[r2SCAN] elemental silicon-I, selenium–nitrogen defect pair (Se_{Si}–N_{i}), charge +1, Cs symmetry, local vibrational mode: the 2nd highest of 3: change in harmonic vibrational frequency on ¹⁵N labelling of the ¹⁴N atom of the defect = -13.9 cm-1, ²⁸Si→³⁰Si isotope shift of the harmonic frequency for one Si atom 1.73 Å from the defect's N = -6.2 cm-1